ωB97X-D3(BJ) run on gaseous GeCl(NH2)3, name: triaminochlorogermane finished: d(Ge–Cl) = 2.179 Å, Ge–N distance (center to ligand) = 1.815 Å, angle subtended at Ge by Cl and N = 109 °, N–Ge–N interatomic angle = 110 °
rev-vdW-DF2 run on MoOBr4 on Si-terminated tetragonal MoSi2(112) (remark: this method missed its lab check; the surface itself rearranges; some starts fell apart, so it may be short-lived) finished: ΔE_ads (negative for stable adsorption) = -3.45 eV, energy of formation from Mo(s), HBr(g), H2O(g) and H2(g) = -4.49 eV
r2SCAN on HSE06 geometries run on m-hafnia, H interstitial defect paired with substitutional Mg on the Hf site, charge 0, spin 1/2, about C1 symmetry, nucleus: O with 1 Mg at 2.13 Å and 3 Hf at 2.14 to 2.22 Å, 2.6 Å from the atom with the most spin (remark: this charge is never the stable one) finished: ¹⁷O quadrupole coupling constant = 0.80 MHz, local spin population from Voronoi analysis = 0.033 electrons
rev-vdW-DF2 run on the reaction SiHCl3* → SiHCl2* + Cl* on Si-terminated TiSi(210) (axes b < c < a) (remark: this method missed its lab check; the barrier may be too low, as DFT didn't follow the whole path) finished: forward barrier Ea,fwd, referenced to the adsorbed reactant = 0.20 eV, Ea,app (from the gas-phase reactant) = -1.25 eV
r2SCAN+rVV10 + harmonic transition-state theory on rescaled rev-vdW-DF2 geometries and vibrations run on inward carbon diffusion at NiSi2(111) (Si-terminated), 2.0 × 10¹⁴ C atoms/cm², migration from the most favorable site no deeper than 2.58 Å to the most favorable one 2.58–5.16 Å deep (remark: not checked against measurements) finished: log₁₀ rate constant (s⁻¹) at 200 °C = 1.0, log₁₀ rate constant (s⁻¹) at 300 °C = 3.0, log₁₀ rate constant (s⁻¹) at 400 °C = 4.5
RPBE//rev-vdW-DF2 run on Rh2Si (Pnma), (111) surface, outer planes as cut: Rh/Si/Si/Rh at depths of 0.0/0.6/0.8/0.9 Å, axes: 5.5 × 3.9 × 7.4 Å (remark: not checked against measurements) finished: surface energy per unit area (at mid-range chemical potentials) = 1.7 J m-2
optB88-vdW//rev-vdW-DF2 run on dissociation of adsorbed MoCl3 into adsorbed MoCl2 and Cl on Mo(111) (remark: the same calculation in rev-vdW-DF2 missed its lab check) finished: forward barrier Ea,fwd, referenced to the adsorbed reactant = 0.21 eV
HSE06 on r2SCAN geometries run on a-InGaZnO4, O atom (bonded to 1 In, 1 Ga and 2 Zn; 2.72 Å from the defect) at interstitial H (charge -1; as H on metal; nearest metals Zn at 1.8 Å, In at 2.0 Å, Ga at 2.8 Å, Ga at 3.1 Å and In at 3.2 Å) (remark: such values missed their lab check; a learned potential made the glass; usually not the lowest form at this charge; the sign means little, as η is near 1) finished: ¹⁷O QCC (C_Q) = -2.59 MHz
ωB97M-V//ωB97X-D3(BJ) run on gaseous Fe(C2H4)(CO)3, name: tricarbonyl(ethylene)iron (remark: not checked against measurements; the double hybrid and the other functionals disagree) finished: vertical electron detachment energy of the anion = 2.29 eV
LAK on r2SCAN geometries run on 4H-SiC (P63mc) with Al on 6.25% of the Si sites (3.0×10²¹ cm⁻³), periodic array of neutral dopants, site beside 4 C (hexagonal), at the undoped r2SCAN lattice, site symmetry 3m, no spin-orbit coupling (remark: the same calculation in HSE06 missed its lab check; another form is close in energy, and other methods may prefer it) finished: hole optical mass from rigid-band filling of the pure host to the same carrier concentration = 1.12 m0, unscreened plasmon energy of the undoped host at matched hole density in the rigid-band approximation (RBA) = 1.93 eV
RPBE + Boltzmann transport with electron-phonon scattering run on NaCl-type lanthanum antimonide (remark: the same calculation in r2SCAN missed its lab check; without dispersion, so weakly bound layers or chains may lie too far apart) finished: phonon contribution to the electrical resistivity at 295 K = 80.3 micro-ohm cm, electron mean free path λ at 295 K, from the ρλ product and the phonon-limited resistivity = 21.1 nm
detailed balance with unit sticking on r2SCAN+rVV10//rev-vdW-DF2 run on AlHF2 adsorbed on Ir(111) (remark: the same calculation in rev-vdW-DF2 missed its lab check on binding energies; a bond is so stretched that an adsorbate may be little more than its pieces) finished: log10 k_des (s⁻¹) at 200 °C = -15.8, log10 k_des (s⁻¹) at 300 °C = -10.2, log10 k_des (s⁻¹) at 400 °C = -6.3